Computed values

* orthorhombic Sr4MnTiO8 (space group Cmmm): r²SCAN+U conduction-band effective mass 0.61 mₑ
* tetragonal Ba2MoO5 (space group I4mm): DFT (r2SCAN) conduction-band effective mass 3.40 mₑ
* C6H8Cl2N4 (space group C2/c): r²SCAN+rVV10 conduction-band effective mass 21.00 mₑ
* wolframite nickel tungsten oxide: r²SCAN+U conduction-band effective mass 2.70 mₑ
* K3NpSb2Se6 (space group C2/m): r²SCAN+rVV10 conduction-band effective mass 0.70 mₑ
* cubic LiNbIrIn (space group F-43m): DFT (r2SCAN) conduction-band effective mass 0.39 mₑ
* Mg4SnSe6 (space group Cc): r²SCAN+rVV10 conduction-band effective mass 0.31 mₑ
* In7Cl9 (space group Pa-3): r²SCAN+rVV10 conduction-band effective mass 1.20 mₑ
* cubic Co3MnSe4 (space group P-43m): DFT (r2SCAN) conduction-band effective mass 1.40 mₑ
* orthorhombic strontium orthogermanate (space group Ama2): DFT (r2SCAN) conduction-band effective mass 0.42 mₑ
* Ag2Se2O7 (space group P-1): DFT (r2SCAN) conduction-band effective mass 0.43 mₑ
* Ba2CaGa2P4 (space group C2/m): r²SCAN+rVV10 conduction-band effective mass 0.33 mₑ
* orthorhombic BaHf4N6 (space group Cmcm): DFT (r2SCAN) conduction-band effective mass 0.73 mₑ
* Cs3Ag2CdF9 (space group P-3m1): DFT (r2SCAN) conduction-band effective mass 1.10 mₑ
* orthorhombic RbHg2F5 (space group Cmcm): DFT (r2SCAN) conduction-band effective mass 0.53 mₑ
* C8H15ClN2O (space group P-1): r²SCAN+rVV10 conduction-band effective mass 6.30 mₑ
* monoclinic SrBi2F8 (space group C2/m): DFT (r2SCAN) conduction-band effective mass 1.30 mₑ
* monoclinic Cs2ZrW3O12 (space group C2): DFT (r2SCAN) conduction-band effective mass 3.50 mₑ
* Sr2HgF6 (space group Immm): DFT (r2SCAN) conduction-band effective mass 0.76 mₑ
* monoclinic Ag2ZnSnTeS3 (space group Cm): r²SCAN+rVV10 conduction-band effective mass 0.14 mₑ
* TlHBr2 (space group I4/mcm): r²SCAN+rVV10 conduction-band effective mass 0.31 mₑ
* orthorhombic tellurium(VI) fluoride (space group Pnma): r²SCAN+rVV10 conduction-band effective mass 1.10 mₑ
* triclinic C13H10CrO5S (space group P-1): r²SCAN+rVV10 conduction-band effective mass 11.00 mₑ
* K3CeCr2O8 (space group Cm): r²SCAN+U conduction-band effective mass 4.60 mₑ